Simulation summary

r²SCAN+rVV10 predicts that monoclinic ordered CsTe0.75Se0.25 [P2/m, no. 10] has a shear modulus G of 10 GPa and an elastic modulus (E) of 24 GPa.
r²SCAN+rVV10 predicts that K4Ge2Te [Fd-3m] has a shear modulus G of 2 GPa and an elastic modulus (E) of 7 GPa.
DFT (r2SCAN) gives orthorhombic MoNiPt [Pmmn, no. 59] a shear modulus G of 114 GPa and an elastic modulus (E) of 300 GPa.
r²SCAN+U gives Th2S3-type Ti2O3 a shear modulus G of 137 GPa and an elastic modulus (E) of 338 GPa. When Ti2O3 (R-3c) is measured, the shear modulus is 94.5 GPa.
r²SCAN+U gives monoclinic YBi3O6 [P2/c, no. 13] a shear modulus G of 29 GPa and an elastic modulus (E) of 75 GPa.
DFT (r2SCAN) predicts that tetragonal MnPt4Al3 [I4/mmm, no. 139] has a shear modulus G of 64 GPa and an elastic modulus (E) of 173 GPa.
DFT (PBEsol) gives Ti2GeSi3 [Pmma] a shear modulus G of 106 GPa and an elastic modulus (E) of 253 GPa.
DFT (r2SCAN) predicts that rhombohedral Ga4Al12GeAs15 [R3m, no. 160] has a shear modulus G of 37 GPa and an elastic modulus (E) of 94 GPa.
r²SCAN+rVV10 predicts that tetragonal ordered Zn2PBr0.5Cl0.5 [I-42m, no. 121] has a shear modulus G of 24 GPa and an elastic modulus (E) of 63 GPa.
DFT (r2SCAN) predicts that Cs2K [P42/mnm] has a shear modulus G of 1 GPa and an elastic modulus (E) of 3 GPa.
r²SCAN+rVV10 gives rhombohedral CsCo3Ge4 [R-3m, no. 166] a shear modulus G of 34 GPa and an elastic modulus (E) of 81 GPa.
DFT (PBEsol) gives TmHfN2 [R-3m] a shear modulus G of 176 GPa and an elastic modulus (E) of 424 GPa.